Simulation summary

Q: What does r²SCAN on r²SCAN+rVV10 geometries give for a surface Hf atom (bonded to 6 O, and to O of the adsorbate; 1.6 Å below the adsorbate-free surface's top heavy atom) beside reacted acetic acid (split into C2H3O2 (on Hf) and H (on N)) on amine-functionalized monoclinic HfO2(001) bearing 3.8 bridging NH2 and 3.8 bridging OH groups per square nanometer (adsorbate coverage of 0.95 per nm²) (remark: the surface is metastable, as it has a lower form; other products may be lower)?
A: The Bader effective charge of hafnium in the ground state is 2.65 e and the Bader charge on Hf in the core-hole state, including the charge of the hole is 2.79 e.